r²SCAN-D4/SMD//B3LYP-D4 gives the silicon nitride wet-etch step in which water, aided by H2SO4, cleaves the Si-N bond of the model cluster SiF3-NHSiH3 in aqueous solution (associative mechanism, 3 additional explicit waters, preformed etchant complex at 1 mol/L) (remark: this method missed its lab check; no saddle was found, so a constrained structure stands in for it) a ΔG of TS5 (Si–N cleavage) vs. separated reactants at 25 °C of 10.4 kJ/mol.